NbRu₄Sn₃ (space group I4/mmm) by DFT-r2SCAN -> DOS at E_F with SOC 0.33 per eV per atom
Cu₂SiTe₄ (space group P4̄2m) by r2SCAN+rVV10 -> colour parameter L* 50, a* (CIELAB colour) 4, b* value -11, CIELAB chroma 12